Within DFT-r2SCAN, a substrate-free layer, 0.91 nm thick, parallel to the (110) plane of moly disilicide (MoSi₂) in No. 139 ([1-1-1] transport, 4 ML slab, 300 K) (remark: not checked against measurements) is found to have a ballistic-limit G/W of 4.64 G₀/nm, a Sharvin conductance per unit cross section GSh/A of 0.397 ×10¹⁵ S/m², a ballistic G/A as a fraction of the bulk value of 2.93 and a conductivity relative to bulk at the same constant relaxation time of 1.95.

Within r²SCAN + one-dimensional multiphonon theory with HSE06 coupling, Bi on Si's site in β-Si3N4 in P63/m (net spin 1 μB at charge 0 and 0 μB at charge -1, in a metastable form at charge 0) (remark: it has rearranged away from the named sites; one charge is never the lowest (negative U); from an extrapolated curve; other routes probably dominate; near or past the s-wave limit, so it only shows fast capture; such values missed their lab check badly, and real capture can be far faster) is found to have a hole capture cross-section σp at room temperature via direct multiphonon emission, defect charge q = -1 before capture of 4.2e-14 cm².

Within DFT-HSE06, Mn_Ga in wurtzite gallium(III) nitride (charge 0, spin 2, about C3v symmetry, nucleus: N with 1 Mn at 1.91 Å and 3 Ga at 1.97 to 1.98 Å, 1.91 Å from the atom with the most spin) is found to have a ¹⁴N principal hyperfine coupling constant (smallest in magnitude) of -2.19 MHz, a ¹⁴N A-tensor eigenvalue of intermediate magnitude of -2.19 MHz, a principal ¹⁴N hyperfine coupling constant of largest magnitude of -7.75 MHz and a core-polarization correction to the ¹⁴N Fermi-contact hyperfine coupling of 1.52 MHz.

F-doped In₂O₃ (Ia-3, 4.17% of O sites substituted, 1.9×10²¹ cm⁻³) (periodically doped with neutral impurities, r2SCAN cell parameters from before doping, excluding SOC) was studied in DFT-r2SCAN (remark: the same calculation in HSE06 missed its lab check), where its theoretical ΔEg on doping (host-like band edges) equals -0.086 eV.

Within DFT-r2SCAN, polar orthorhombic (space group No. 29) HfO₂ with Zr on 25% of cation sites, the dopants arranged to fill adjacent cation planes normal to c in turn (mechanically free, Hf₂₄Zr₈O₆₄ cell, homogeneous polarization reversal along the pathway through the tetragonal polymorph) (remark: the same calculation in r2SCAN+rVV10 missed its lab check; real films switch at far lower fields) is found to have an Ec,int from the path's maximum slope, forward direction of 17.0 MV/cm and an intrinsic coercive field from max. dE/dP along the path, backward switching of 16.8 MV/cm.

Within LAK on r²SCAN geometries, a Zn atom (bonded to 4 O; 2.71 Å from the defect) at interstitial H (charge +1; as a hydroxyl; nearest metals Zn at 2.5 Å, Zn at 2.6 Å, Zn at 2.6 Å, Zn at 2.7 Å and Zn at 2.7 Å) in amorphous In-Zn oxide (In:Zn = 1:1) (remark: such values missed their lab check; a learned potential made the glass; the structure isn't a minimum in HSE06; includes a lasting rearrangement of the glass) is found to have a nuclear quadrupole coupling constant C_Q of ⁶⁷Zn of 21.2 MHz.

gaseous GeHEt (name: ethylhydridogermanium) was studied in r²SCAN-D4//ωB97X-D3(BJ) (remark: not checked against measurements), where its IP_vert equals 8.45 eV, its adiabatic ionization potential equals 8.04 eV, its E(neutral) − E(anion) with both at the neutral equilibrium geometry equals 0.93 eV, its EA_ad equals 1.01 eV and its anion vertical detachment energy equals 1.05 eV.

the gas-phase reaction [GeI2]2 → 2 GeI2 was studied in a collision-limit estimate on CCSD(T)//PBE0-D3(BJ) (remark: not checked against measurements), where its log10 of the upper-bound first-order rate constant (s⁻¹) in the high-pressure limit at 200 °C equals 8.9, its log10 of the upper-bound first-order rate constant (s⁻¹) in the high-pressure limit at 300 °C equals 10.7 and its log10 of the upper-bound first-order rate constant (s⁻¹) in the high-pressure limit at 400 °C equals 12.0.

Within DFT-HSE06, Ag_Ge in diamond-cubic germanium (net magnetization 1 μB (q = 0), 2 μB (q = -1)) (remark: the spin is unsure; such energies were too low in their lab check) is found to have a vertical emission energy for recombination of a conduction band electron with the defect in charge state 0 of 0.48 eV, a vertical absorption energy for exciting an electron from the defect at charge -1 to the conduction band of 0.58 eV, a vertical emission energy for radiative hole capture at charge state -1 of 0.21 eV and a vertical photoionization energy for hole emission from charge state 0 of 0.31 eV.

a t-HfO₂ (001) slab in vacuum (P42/nmc, 6 cation layers) (Miller indices referred to a 3.6 × 3.6 × 5.2 Å cell, under -3% biaxial strain, clean surfaces) was studied in LDA on r²SCAN+rVV10 geometries (remark: not checked against measurements), where its E_surf (mean of both faces, relative to the equally strained crystal) equals 1.7 J m⁻², its energy with respect to strain-free monoclinic bulk (P21/c) equals 597.6 meV per cation, its energy of the bulk counterpart under the same strain above the strain-free bulk P21/c phase equals 178.2 meV per cation and its magnitude of the vacuum-level offset between the two faces equals 0.00 eV.

fluorite-type PtGa₂ in No. 225 was studied in RPBE + Boltzmann transport (remark: the same calculation in r2SCAN missed its lab check), where its phonon-limited electrical resistivity at 295 K equals 13.7 μΩ·cm, its phonon-limited electrical resistivity at 373 K equals 17.5 μΩ·cm and its phonon-limited electrical resistivity at 673 K equals 31.7 μΩ·cm.

molybdenum deposition via MoF₅(g) + 5 SiH(CH₃)₃(g) → Mo(s) + 5 SiF(CH₃)₃(g) + 5/2 H₂(g) was studied in optB88-vdW//rev-vdW-DF2 (remark: this method missed its lab check, putting depositions too far uphill), where its electronic contribution to the reaction energy equals -6.19 eV, its reaction free energy at 200 °C with each gas at 1 bar equals -6.81 eV, its reaction free energy at 300 °C with each gas at 1 bar equals -6.93 eV and its reaction free energy at 400 °C with each gas at 1 bar equals -7.05 eV.